Simulation summary

CuMoTi (P4/nmm) by DFT-r2SCAN -> D(E) averaged from about 0.2 eV below to about 0.2 eV above EF 0.484 states/eV per atom